DFT results

isolated system of one neutral nitrogen atom and one neutral zirconium atom, lowest electronic state found, classical scattering by the repulsive part of the potential, by centre-of-mass energy; scalar-relativistic PBE0 (remark: not checked against measurements); cross section for momentum transfer at an energy of 100 eV 2.49 Å²; cross section for momentum transfer at an energy of 300 eV 1.53 Å²; cross section for momentum transfer at an energy of 1000 eV 0.729 Å²; cross section for momentum transfer at an energy of 3000 eV 0.322 Å²
scandium-doped wurtzite GaN (16.7% of cation sites), (0001) film at +2% biaxial strain, one quasi-random Ga40Sc8N48 cell, uniform polarization reversal through the layered hexagonal structure; r²SCAN; spontaneous polarization Ps (half the switched charge along c) 117.3 μC cm⁻²
Pt_Mo defect 3.1 Å beneath the Si-terminated surface of tetragonal MoSi2(112); r2SCAN+rVV10 on rescaled rev-vdW-DF2 geometries (remark: the same calculation in rev-vdW-DF2 missed its lab check on pure metals); E_f(Pt_Mo) with respect to solid Pt and Mo 1.13 eV; ΔE_seg (this site minus the equivalent site at 5.0 Å depth) -0.44 eV
an isolated pair of neutral O and Ne atoms, lowest electronic state found; scalar-relativistic r2SCAN; ε_HOMO(R = 2.2 Å) -7.78 eV; ε_HOMO(R = 2.4 Å) -7.84 eV; ε_HOMO(R = 2.6 Å) -7.88 eV
an isolated pair of neutral Cl and Ar atoms, lowest electronic state found, classical scattering by the repulsive part of the potential, by centre-of-mass energy; scalar-relativistic CCSD(T) (remark: not checked against measurements; less sure, as one determinant describes the pair poorly); cross section for momentum transfer at an energy of 3000 eV 0.370 Å²
rearranged configuration of a-Al2O3 with surface OH after HF adsorption at 1.8 molecules/nm², 1.11 nm² cell; HSE06//r2SCAN+rVV10 (remark: a rebuilt layer, which a real surface needn't reach; one patch of a glass that a learned potential made); change in vacuum level on surface modification, aligned to the potential in the slab interior -0.03 eV
amorphous Al2O3 MIM capacitor with W(110) electrodes, Al atom (bonded to 3 O at 1.76 to 2.05 Å and 2 W at 2.62 to 3.13 Å; 2.3 Å into the amorphous Al2O3 from the electrode's outer plane) in a stack; r2SCAN ΔSCF (remark: atoms' shifts narrowly missed their lab check; one small model of the interface; the stack has a lower, rebuilt form; the oxide's binding energies are probably too high); XPS binding energy of Al 2p with respect to the Fermi level, calibrated to a single experimental line 73.89 eV
tellurantimony (Sb2Te3), W in an interstitial position; HSE (remark: this charge state isn't settled); d_min(W–Sb), q = +2 2.72 angstrom
H/Si(100)-(2×1) (1 ML, one H per dimer atom), Si atom (in C3H9Si; bonded to 3 C, and to Si of the surface) of the adsorbed product of the step Si-H* + SiMe3(NMe2) → Si-SiMe3* + HNMe2, coverage 0.85 per nm²; r2SCAN ΔSCF on r2SCAN+rVV10 geometries (remark: its lab check passed, but had no case like this; the product may have lower forms); Si 2p3/2 core-level binding energy (CLBE, from the surface's pre-adsorption vacuum level, aligned to one measured peak) 104.50 eV; XPS chemical shift of Si 2p3/2 from the substrate component 0.65 eV; initial-state contribution to the Si 2p3/2 core-level shift relative to the substrate peak -0.40 eV; ΔBE_final(Si 2p3/2) vs. substrate peak 1.05 eV
the gas-phase reaction SiCl3(NH2) → SiCl2(NH2) + Cl; a collision-limit estimate on r2SCAN-D4//PBE0-D3(BJ) (remark: not checked against measurements); upper-bound log10 k(p→∞) at 200 °C, with k in s⁻¹ -32.4; upper-bound log10 k(p→∞) at 300 °C, with k in s⁻¹ -23.8; upper-bound log10 k(p→∞) at 400 °C, with k in s⁻¹ -17.7
CH3C(CH)CH3* dissociation to CH3C(C)CH3* + H* at the (111) surface of nickel; optB88-vdW//rev-vdW-DF2 (remark: the same calculation in rev-vdW-DF2 missed its lab check); ETS − EIS, with the adsorbed reactant as initial state 0.28 eV
gas-phase reaction e + PbF2 → PbF + F⁺ + 2e; PBE0-D3(BJ)//ωB97X-D3(BJ) (remark: not checked against measurements); thermodynamic threshold (T = 0 K) 21.76 eV
non-crystalline Si3N4 with 4.3 surface NH2 and 4.3 surface NH per square nanometer, reaction [C2H2N3]* + HfCl4 → Cl* + [C2H2N3]HfCl3 at a full inhibitor layer of 1,2,4-triazole (bound by triazole + NH2* → C2H2N3* + NH3; 3.4 per nm²), less one molecule per cell,, 1.16 nm² cell, gas at 10 Pa; transition-state theory on ωB97M-V//r2SCAN+rVV10 (remark: not checked against measurements; from a constrained structure, not a true saddle; its edge-sharing tetrahedra may be unusually reactive; one patch of a glass that a learned potential made; the slab has a lower form; with estimated vibrations); log10 of the net rate per site in s⁻¹ at 150 °C, ignoring competing reactions -14.4; log10 of the net rate per site in s⁻¹ at 250 °C, ignoring competing reactions -9.1; log10 of the net rate per site in s⁻¹ at 350 °C, ignoring competing reactions -5.6
multilayer WSe2 (layers: 5, stacking: AbA CaC AcA CaC AbA), sites lettered from the bottom, anions in capitals; rev-vdW-DF2 (remark: not checked against measurements); mean on-site electrostatic potential of layer 2 with respect to that of layer 1 (layers labeled from the bottom) 61.1 mV; mean on-site electrostatic potential of layer 3 with respect to that of layer 2 (layers labeled from the bottom) 0.7 mV; mean on-site electrostatic potential of layer 4 with respect to that of layer 3 (layers labeled from the bottom) -0.7 mV; mean on-site electrostatic potential of layer 5 with respect to that of layer 4 (layers labeled from the bottom) -61.1 mV
amorphous In-Ga-Zn oxide (In:Ga:Zn = 10:1:1), O atom (bonded to 4 In; to 3 In without the defect; 3.56 Å from the defect) at interstitial H (charge -1; as H on metal; nearest metals In at 1.8 Å, In at 1.8 Å, In at 3.2 Å, In at 3.3 Å and In at 3.5 Å); r²SCAN (remark: not checked against measurements; a learned potential made the glass; usually not the lowest form at this charge; includes a lasting rearrangement of the glass; without the cell's charged background, about 0.2 eV higher per unit of positive charge; with the core hole its sign may differ); O 1s BE shift (initial state only) vs. mean O BE of the defect-free film -0.42 eV; ΔEB(O 1s, initial state) with respect to the same site in the defect-free cell 0.10 eV
hydroxylated α-cristobalite SiO2(101) (single silanols, 4.9 OH/nm²), Al atom (in AlCl3; bonded to 3 Cl, and to O of the surface; one of 2 alike) of reacted Al2Cl6 (split into 2 × AlCl3 (on O)), coverage 0.61 per nm²; r2SCAN+rVV10 (remark: other products may be lower); shortest Al–Cl bond length 2.09 angstrom; longest Al–Cl bond length 2.14 angstrom; adsorbate–surface Al–O bond length 1.90 angstrom; height relative to the topmost heavy atom of the surface before adsorption 1.5 angstrom
adsorbate-free Mo(110), F atom (bonded to C; F-C 1.38 Å; one of 3 alike) of intact adsorbed hexafluoroacetylacetone (enol), coverage 0.89 per nm²; r2SCAN ΔSCF on r2SCAN+rVV10 geometries (remark: its lab check passed, but had no case like this); Fermi-referenced F 1s XPS binding energy calibrated to a single measured peak 687.59 eV
gas-phase dissociative electron attachment e⁻ + B(allyl)Cl2 → B(allyl)Cl + Cl⁻; CCSD(T)//ωB97X-D3(BJ) (remark: not checked against measurements); thermodynamic threshold (T = 0 K) 1.08 eV
Ni substituting for one Cu atom at a depth of 3.6 Å in Cu(100); RPBE on rescaled rev-vdW-DF2 geometries (remark: the same calculation in rev-vdW-DF2 missed its lab check on pure metals); substitution energy relative to bulk Cu and ferromagnetic bulk Ni 0.00 eV; ΔE_seg (this site minus the equivalent site at 5.4 Å depth) 0.01 eV
HF adsorbed on hydroxylated MgO(111), with 13.1 bridging OH per nm², coverage 1.09 per nm², intact; rev-vdW-DF2//r2SCAN+rVV10 (remark: not checked against measurements; at best metastable, as a reacted form is lower in r2SCAN+rVV10); binding energy to the surface (negative if bound) -0.83 eV
amorphous WO3 with 4.1 × 10¹⁴ OH/cm² (model of W native oxide), reaction [C4H12NSi]H* + Hf(NMe2)4 → [C4H12NSi]Hf(NMe2)3* + HNMe2 (Hf(NMe2)4 = tetrakis(dimethylamido)hafnium) at a full inhibitor layer of bis(dimethylamino)dimethylsilane (bound by SiMe2(NMe2)2 + 2 H* → SiC4H13N* + C2H7N; 2.0 per nm²), 1.46 nm² cell, gas at 10 Pa; transition-state theory on r2SCAN+rVV10 (remark: not checked against measurements; a structure isn't fully relaxed; from a constrained structure, not a true saddle; one patch of a glass that a learned potential made; other bonds change too; the reference layer relaxed to a lower form; with estimated vibrations); log10 of the net rate per site in s⁻¹ at 150 °C, ignoring competing reactions -14.4; log10 of the net rate per site in s⁻¹ at 250 °C, ignoring competing reactions -12.7; log10 of the net rate per site in s⁻¹ at 350 °C, ignoring competing reactions -11.6
coherent Rh film on TiN(111) whose next N plane is entirely O; rev-vdW-DF2 (remark: the same calculation in r2SCAN+rVV10 missed its lab check on wetting; an idealized termination); differential formation energy per atom of monolayer 1, unstrained bulk metal reference (wetting if negative) 2.09 eV; energy change per atom on transferring metal from its unstrained bulk to monolayer 2 0.13 eV; energy change per atom on transferring metal from its unstrained bulk to monolayer 3 0.28 eV; change in surface free energy from the first ML at 0 K, with the metal chemical potential set to the bulk metal 4.34 J/m²; binding energy per atom of the first monolayer relative to free atoms (positive = bound) 4.02 eV
clean Si0.75Ge0.25(001)-2×1, band of the Si-H stretch of SiH bonded to two Cl and Si (one mode per cell) at the reacting site after the step SiH2Cl2(g) → SiHCl2* + H* (at the two atoms of one dimer (bare Si and bare Si)), 2.4 nm² cell; GGA-PBEsol (remark: not checked against measurements; the product may have lower forms; rough, from few k-points); sum of the two in-plane components of the infrared intensity per cell 170 km/mol
AlN:Mg,Ti (12.5 and 12.5 cat%, respectively), layered hexagonal structure with the layers fixed flat, stress-free, one quasi-random Al36Mg6Ti6N48 cell; HSE06 on r2SCAN+rVV10 geometries (remark: this method missed its lab check); calculated band-gap energy (counting any defect levels) 2.3 eV
amorphous 1:3:6 indium-gallium-zinc oxide, Ga atom (bonded to 4 O; 3.39 Å from the defect) at interstitial H (charge -1; as H on metal; nearest metals Zn at 1.6 Å, Zn at 1.6 Å, In at 2.7 Å, Zn at 3.1 Å and Zn at 3.2 Å); r²SCAN (remark: such values missed their lab check; a learned potential made the glass; usually not the lowest form at this charge; includes a lasting rearrangement of the glass); ⁷¹Ga quadrupolar coupling constant C_Q 8.8 MHz; quadrupolar asymmetry parameter ηQ 0.68
clean ruthenium (0001) surface, reaction [C5H14NSi]* + HfCp2Cl2 → Cl* + [C5H14NSi]Hf(C5H5)2Cl* (HfCp2Cl2 = dichlorobis(cyclopentadienyl)hafnium) at a full inhibitor layer of (dimethylamino)trimethylsilane (bound by SiMe3(NMe2) → SiC5H14N* + ½ H2; 1.9 per nm²), 1.57 nm² cell; r2SCAN+rVV10 (remark: not checked against measurements; an unconfirmed saddle); ETS relative to the separated reactants 0.88 eV; ΔE‡ (from the adsorbed state) 1.46 eV
gaseous GaCl2(C2H4), name: dichloro(ethylene)gallium; ωB97M-V//ωB97X-D3(BJ) (remark: not checked against measurements); adiabatic electron affinity (AEA) with the anion as a loose complex of fragments 2.86 eV
monoclinic ZrO2, defect pair of a La-on-Zr substitution and H in an interstitial position, charge 0, C1 symmetry, local vibrational mode: the 2nd highest of 2, a bend or wag of H across its bond to O; r²SCAN (remark: the structure may be metastable in r2SCAN); fraction of the mode's kinetic energy localized on the defect's H atom 0.95; fraction of the mode's kinetic energy on one O atom 0.98 Å from the defect H atom 0.02
rearranged form of amorphous InGaZnO4 with OH, after replacing 0.9 OH per nm² by Cl, reaction OH(surface) + 1/2 Cl2(g) → Cl(surface) + 1/2 O2(g) + 1/2 H2(g), 1.16 nm² cell; rev-vdW-DF2//r2SCAN+rVV10 (remark: not checked against measurements; one patch of a glass that a learned potential made); mean energy change of the reaction on going from zero to this coverage 0.63 eV
cubic RuAl (space group Pm-3m), Ta-on-Ru substitution; optB86b-vdW on r2SCAN geometries (remark: not checked against measurements); heat of solution of tantalum (references: bulk Ta and bulk Ru) 0.63 eV
CH3C(CH2)OH* dissociation to CH3C(CH)OH* + H* at the (211) surface of iridium; harmonic transition-state theory on r2SCAN+rVV10//rev-vdW-DF2 (remark: the same calculation in rev-vdW-DF2 missed its lab check on barriers); log10 of the forward rate coefficient in s⁻¹ at 200 °C 11.4; log10 of the forward rate coefficient in s⁻¹ at 300 °C 11.8; log10 of the forward rate coefficient in s⁻¹ at 400 °C 12.0; log10 of the reverse rate constant in s⁻¹ at 300 °C, per site at unit coverages 6.6; log10 γ at 300 °C, γ = reaction probability per gas-surface collision 0.0
the reaction CH2CO* → CH2C* + O* on Rh(111); rev-vdW-DF2; C-O bond length in the transition state (breaking bond) 1.86 angstrom; rigid-slab imaginary frequency at the first-order saddle point, given as a positive number 487 cm⁻¹; net adsorbate charge at the transition state from Bader analysis -0.76 e; E_ZPE(TS) − E_ZPE(IS) -0.06 eV